First-principles data

Formula  Space group  Functional  Result
MgAg4Sb  C2/m  r²SCAN  unscreened plasma frequency 5.08 eV; root mean square (RMS) electron velocity on the Fermi surface 8.82 ×10⁵ m/s; bulk resistivity × electron mean free path 17.8 ×10⁻¹⁶ Ω m²; minimum plasma frequency 4.15 eV; maximum plasma frequency 5.71 eV; resistivity × MFP along the best axis 14.3 ×10⁻¹⁶ Ω m²
TiP2Se6  Fdd2  r2SCAN+rVV10  calculated direct band gap 1.31 eV
Ba4SrAu4  C2/m  r²SCAN  EFG tensor eigenvalue Vzz for Sr 0.20 ×10²¹ V/m²; ηQ(Sr) 0.17; absolute value of eQV_zz/h at the strontium nucleus 1.45 MHz; maximum strontium nuclear quadrupole resonance (NQR) frequency 0.241 MHz
V3Fe4Al  Pmmm  r²SCAN  per-atom electron population of the occupied V(3d) states 3.9; centroid of the occupied V 3d PDOS (EF = 0) -2.47 eV; per-atom electron population of the occupied Fe(3d) states 6.8; centroid of the occupied Fe 3d PDOS (EF = 0) -2.82 eV; per-atom electron population of the occupied Al(3p) states 2.7; centroid of the occupied Al 3p PDOS (EF = 0) -3.75 eV
AgIn₆Sn  P1̄  r²SCAN  PDOS(EF) of silver 4d orbitals per eV per atom of Ag 0.049; PDOS(EF) of indium 5s orbitals per eV per atom of In 0.10; PDOS(EF) of indium 5p orbitals per eV per atom of In 0.35; PDOS(EF) of tin 5s orbitals per eV per atom of Sn 0.064; PDOS(EF) of tin 5p orbitals per eV per atom of Sn 0.35
La₂AlVO₆  P2₁/c  r2SCAN+U  band gap pressure coefficient -12.2 meV/GPa; calculated derivative of the band gap with respect to ln V 2.27 eV; calculated direct-gap volume deformation potential aV 2.27 eV; slope of ln(magnetic moment) vs. ln(volume) 0.20; B 186 GPa
CaGeCl₄  C2  HSE  calculated energy gap 4.21 eV
GaHfS  P4/nmm  r²SCAN  centroid of the occupied S 3p PDOS (EF = 0) -4.51 eV
Ag2FeSiS4  Pc  r²SCAN  m*_DOS (electrons) 5.0 m_e; Nc at 300 K 2.8e+20 cm⁻³; CB1–CB2 separation within the CBM spin channel 0.02 eV; hole effective mass mp* 7.5 m_e; hole DOS mass mdh 6.9 m_e; effective DOS Nv (T = 300 K) 4.6e+20 cm⁻³
Y₂ZnNiO₆  R3̄  HSE  calculated energy gap 2.56 eV
AmIrIn  P-62m  r²SCAN  ΔEf -0.59 eV atom⁻¹
C7H14F3O3STe2  P-1  r2SCAN+rVV10  nearest-neighbour C–H distance 1.09 Å; nearest-neighbour C–F distance 1.34 Å; nearest-neighbour O–S distance 1.45 Å; nearest-neighbour C–Te distance 2.16 Å